{"formula": "clean (100) surface of silicon with buckled dimers in a p(2×2) arrangement", "case": "one impact of a neutral 50 eV Kr atom, normal incidence, aimed 0.1 Å from the topmost Si atom, impact parameters 0.10 Å to top-layer Si and 1.82 Å to Si lying 1.4 Å below the top, slab temperature 0 K, depth measured from the topmost host atom (negative above it)", "xc": "r²SCAN molecular dynamics", "remark": "one trajectory, not a mean", "projectile KE after 36.1 fs [eV]": 12.90, "projectile KE after 49.1 fs [eV]": 9.46, "projectile KE after 118.4 fs [eV]": 1.95, "projectile KE after 241.8 fs [eV]": 0.93, "projectile KE after 367.8 fs [eV]": 0.18, "projectile KE after 535.8 fs [eV]": 0.24}
{"formula": "(001)-oriented hydroxylated monoclinic HfO₂ with 7.6 bridging OH per nm²", "case": "one impact of a neutral 25 eV Ar atom, incident along the normal, aimed at a point 0.1 Å from the highest Hf atom, on a line that passes 1.83 Å from O at the top and 1.78 Å from O 0.3 Å below the top, slab at 0 K, depths below the host's highest atom, negative above it", "xc": "r²SCAN molecular dynamics", "remark": "one trajectory, not a mean", "projectile KE after 1.2 fs [eV]": 25.03, "projectile KE after 7.1 fs [eV]": 25.02, "projectile KE after 13 fs [eV]": 24.69, "projectile KE after 18.9 fs [eV]": 23.02, "projectile KE after 26.3 fs [eV]": 12.54, "projectile KE after 30.5 fs [eV]": 2.20}
{"formula": "reorganized amorphous Si₃N₄ network with fluorine and NH present", "case": "one impact of a neutral 25 eV Ne atom, incident along the surface normal, aim point 0.1 Å from the topmost Si, trajectory 0.69 Å from F (0.6 Å above the top) and 0.10 Å from Si (0.8 Å below the top), T = 0 K, depth measured down from the topmost host atom (negative above)", "xc": "r²SCAN molecular dynamics", "remark": "one trajectory, not a mean; a learned potential made the glass", "projectile KE after 31.6 fs [eV]": 5.15, "projectile KE after 40.6 fs [eV]": 5.43, "projectile KE after 49.6 fs [eV]": 4.89, "projectile KE after 64.6 fs [eV]": 0.65, "projectile KE after 87.1 fs [eV]": 0.82}
{"formula": "pristine MgO(100)", "case": "one impact of a neutral 25 eV Ar atom, at normal incidence, aiming point 0.1 Å from the highest-lying atom (O), impact line 0.09 Å from top O and 0.10 Å from Mg 2.1 Å deeper than the top, slab temperature 0 K, depths taken below the host's highest atom, negative above it", "xc": "r²SCAN molecular dynamics", "remark": "the total energy wasn't well conserved; one trajectory, not a mean", "projectile KE after 1.2 fs [eV]": 25.03, "projectile KE after 7.1 fs [eV]": 24.93, "projectile KE after 13.1 fs [eV]": 23.76, "projectile KE after 19.4 fs [eV]": 16.97, "projectile KE after 22.4 fs [eV]": 11.74, "projectile KE after 30 fs [eV]": 3.48}
{"formula": "rearranged form of amorphous SiO2 with F", "case": "one impact of a neutral 50 eV Ar atom, incident along the normal, on a line that passes 0.81 Å from F at the top and 1.47 Å from Si 1.3 Å below the top, slab at 0 K, depths below the host's highest atom, negative above it", "xc": "r²SCAN molecular dynamics", "remark": "the total energy wasn't well conserved; one trajectory, not a mean; a learned potential made the glass", "projectile KE after 0.8 fs [eV]": 50.00, "projectile KE after 5 fs [eV]": 49.86, "projectile KE after 9.2 fs [eV]": 48.21, "projectile KE after 13.6 fs [eV]": 38.53, "projectile KE after 16.6 fs [eV]": 28.90, "projectile KE after 18.9 fs [eV]": 25.23}
{"formula": "single layer of WSe₂", "case": "one impact of a neutral 50 eV Ar atom, 0° incidence (along the surface normal), flight line 1.12 Å from Se at the top and 1.16 Å from W 1.7 Å beneath the top, slab temperature 0 K, depth = distance below the highest host atom, negative if above", "xc": "r²SCAN molecular dynamics", "remark": "one trajectory, not a mean", "projectile KE after 0.8 fs [eV]": 50.02, "projectile KE after 5 fs [eV]": 49.93, "projectile KE after 9.2 fs [eV]": 49.17, "projectile KE after 13.5 fs [eV]": 45.40, "projectile KE after 18.1 fs [eV]": 33.86, "projectile KE after 20.2 fs [eV]": 27.51}
{"formula": "single layer of MoS₂", "case": "one impact of a neutral 5 eV O atom, normal incidence, aimed 0.1 Å from the highest Mo atom, path passing 1.77 Å from one top S and 1.80 Å from another, slab at 0 K, depth below the host's highest atom (negative above)", "xc": "r²SCAN molecular dynamics", "remark": "the total energy wasn't well conserved; one trajectory, not a mean", "projectile KE after 1.2 fs [eV]": 5.05, "projectile KE after 9.2 fs [eV]": 5.07, "projectile KE after 17.3 fs [eV]": 4.85, "projectile KE after 25.8 fs [eV]": 4.13, "projectile KE after 35.2 fs [eV]": 3.10, "projectile KE after 50 fs [eV]": 1.66}
{"formula": "W(110) without adsorbates", "case": "one impact of a neutral 5 eV H atom, incident at 90° to the surface plane, undeflected path 0.87 and 0.84 Å from W atoms at the top and 2.1 Å below it, respectively, target temperature 0 K, depth increasing inward from the highest host atom", "xc": "r²SCAN molecular dynamics", "remark": "one trajectory, not a mean; leaves out the loss to the electrons, which may be larger", "projectile KE after 9.5 fs [eV]": 6.16, "projectile KE after 11.5 fs [eV]": 4.68, "projectile KE after 16.7 fs [eV]": 7.03, "projectile KE after 21.9 fs [eV]": 6.23, "projectile KE after 29.7 fs [eV]": 5.08, "projectile KE after 35.8 fs [eV]": 4.91}
{"formula": "initially bare TiN(100), after adding 8.4 Cl per nm²", "case": "one impact of a neutral 25 eV Ar atom, incident along the normal, on a line that passes 1.36 Å from Cl 2.2 Å above the top and 1.01 Å from N 0.3 Å below the top, slab at 0 K, depths below the host's highest atom, negative above it", "xc": "r²SCAN molecular dynamics", "remark": "one trajectory, not a mean", "projectile KE after 192.8 fs [eV]": 2.58}
{"formula": "Mo(110) without adsorbates", "case": "one impact of a neutral 75 eV Ar atom, launched straight down at a 0 K slab, toward a spot 0.1 Å from the middle of the widest space between top atoms, on a line 1.56 Å from one top Mo and 1.72 Å from a second, depths counted down from the highest host atom, negative values lying above it", "xc": "r²SCAN molecular dynamics", "remark": "one trajectory, not a mean", "projectile KE after 0.7 fs [eV]": 75.03, "projectile KE after 4.1 fs [eV]": 74.98, "projectile KE after 7.5 fs [eV]": 74.61, "projectile KE after 10.9 fs [eV]": 73.41, "projectile KE after 14.4 fs [eV]": 69.44, "projectile KE after 18.1 fs [eV]": 58.49}